First-principles data

We ran r²SCAN+rVV10 on rev-vdW-DF2 geometries on an ordered monolayer of the amine C4H11N (R-NH2 → RNH2*, R = butyl) on clean β-Mo2N(001) (5.54 molecules/nm², 1 per cell) (remark: not checked against measurements; r2SCAN+rVV10's magnetism here may be an artefact; the uncoated surface has a lower, rebuilt form) and found that its monolayer formation energy per molecule from the uncoated substrate and the vapor (negative values favorable) is -1.39 eV.
When Al diffusion in the Σ9 symmetric tilt grain boundary of fcc Cu with (221) boundary plane and [1-10] tilt axis is calculated with RPBE (remark: the same calculation in r2SCAN missed its lab check), the Em of the Al–vacancy complex on Cu sites, ∥ [1-10] is 0.39 eV, the Em of the Al–vacancy complex on Cu sites, ∥ [11-4] is 0.39 eV, the diffusion barrier of the Al interstitial or interstitialcy along [1-10] is 0.35 eV and the diffusion barrier of the Al interstitial or interstitialcy along [11-4] is 0.48 eV.